Computed values

crystal  space group  theory  density ρ [g/cm3]
Cr1 F6 Sr2  I4/mmm  r²SCAN+U  4.49